At the r²SCAN+rVV10 level, CO2 on Ru(0001)-(1×1)-H with H in fcc hollow sites (undissociated, 0.99 molecules/nm²) shows a closest-contact distance between adsorbate O and surface Ru atoms not bonded to each other of 3.69 Å and a largest C-O bond length change upon adsorption of 0.001 Å.